Simulation summary

Within a mean-field microkinetic model on optB88-vdW//rev-vdW-DF2 (worse than guessing on published processes), thermal atomic layer deposition of RuAl from RuO₄ followed by Al(C₂H₅)₃ on the Al-terminated RuAl(100) surface (doses: 10 Pa for 2 s then 100 Pa for 10 s, with 5 s purges) (remark: this model missed its lab check; saturation is unsure, as dense layers rebuild the surface; no growth of RuAl, with solid Al2O3 favoured; that may be false, as this functional puts deposition too far uphill; the co-reactant alone keeps depositing its own metal; not yet steady) is found to have a net Al atom uptake per ALD cycle at 300 °C of -0.017 atoms/nm² and a net Ru atom uptake per ALD cycle at 300 °C of 0.00 atoms/nm². Within r2SCAN on HSE06 geometries, a N_{O}-C_{O} pair in β-Ga₂O₃ (charge 0, spin 1/2, on the O site with 3 Ga at a mean 1.87 Å and the O site with 3 Ga at a mean 1.87 Å, about Cs symmetry, nucleus: Ga with 3 O at 1.83 to 1.86 Å and 1 C at 2.05 Å, 2.05 Å from the atom with the most spin, mean of 2 alike) (remark: this charge is never the stable one) is found to have a ⁶⁹Ga quadrupolar coupling constant C_Q of -22.4 MHz and an atomic spin population (Voronoi partitioning) of 0.073 electrons. the Hg–Bi pair (neutral atoms, isolated) (lowest of the calculated electronic states) was studied in scalar-relativistic r2SCAN, where its energy of the HOMO with the atoms 2.8 Å apart equals -4.67 eV and its energy of the HOMO with the atoms 3 Å apart equals -4.85 eV. RhO(EtCp) adsorbed on Rh(111) was studied in rev-vdW-DF2, where its total net Bader charge summed over the adsorbate atoms equals -0.27 e, its work function change upon adsorption at one adsorbate per 1.01 nm² equals -1.24 eV and its highest harmonic wavenumber of the adsorbate equals 3154 cm-1.